Simulation summary

At the r2SCAN+rVV10 level, MgHg₂CdSe₄ [#121] shows a formation energy per atom of -0.65 eV/atom.

At the HSE06+D3 level, TlLuSe2 [R-3m] shows a calculated direct band gap of 2.47 eV, a calculated band gap including spin-orbit coupling of 1.23 eV, a theoretical density of 8.36 g/cm^3 and a formation energy ΔEcp relative to the most competing phases of -81 meV/atom.

According to DFT (r2SCAN), NaTa₇Sn₂C₆ [#187] has a magnetic moment of 0.00 μ_B/atom.

According to r2SCAN+rVV10, Pb₅La₂S₈ [#12] has a formation energy per atom of -1.21 eV/atom.

According to DFT (r2SCAN), ScZrMo₄ [#216] has a calculated VBM–CBM gap of 0.00 eV.

According to DFT (r2SCAN), the (010) face of NaSi₆N₄ [#9] has a surface energy γ of 1.33 J/m2.

At the DFT (r2SCAN) level, the (021) face of Ti₂RuIr₂GeSi [#9] (remark: may be polar) shows a surface energy γ of 2.26 J/m2.

According to r2SCAN+rVV10, MgZn₂In₄Al₃SnSbN₁₂ [#1] has a G-modulus of 76 GPa and an E of 196 GPa.

According to DFT (r2SCAN), W₂Pb [#139] has a volume of 20.5 Å3/atom.

According to hybrid DFT (HSE06), Sr₃In₂O₅Cl₂ [#36] has a calculated VBM–CBM gap of 3.41 eV.

At the DFT (r2SCAN) level, ZnSn₃O₇ [#9] shows a theoretical density of 6.88 g/cm^3 and an atomization energy per atom of 4.60 eV/atom.

According to hybrid DFT (HSE06), Li₆ZnGeSi₂Te₂Se₈ [#5] has a calculated VBM–CBM gap of 2.74 eV.